Simulation summary

compound, case, method, remark, result
CH₃-terminated amorphous SiO₂ (4.1 Si-CH₃ nm⁻²), surface Si atom (bonded to 2 O and 2 C; 1.8 Å below the surface's top heavy atom), r2SCAN ΔSCF on r2SCAN+rVV10 geometries, "its lab check passed, but had no case like this; one small patch, and a learned potential made the glass", "Si 2p3/2 CEBE (vs. vacuum, calibrated to one measured line) 106.66 eV; ΔE_B(Si 2p3/2) relative to the substrate line -1.43 eV; initial-state component of the Si 2p3/2 binding energy shift with respect to the substrate line -1.25 eV; final-state component of the Si 2p3/2 CLS (referenced to the substrate line) -0.18 eV"
clean Si(100)-p(2×2) with buckled dimers, "surface Si atom (bonded to 3 Si, and to C of the adsorbate; 0.5 Å below the adsorbate-free surface's top heavy atom) beside reacted W(CO)6 (split into C5O5W (on Si) and CO (on Si)), coverage 0.85 × 10¹⁴ cm⁻²", HSE06 ΔSCF on r2SCAN+rVV10 geometries, "its lab check passed, but had no case like this; other products may be lower", Si 2p3/2 XPS binding energy referred to the vacuum level of the surface before adsorption and calibrated to a single measured peak 105.37 eV; ΔE_B(Si 2p3/2) relative to the substrate line 1.07 eV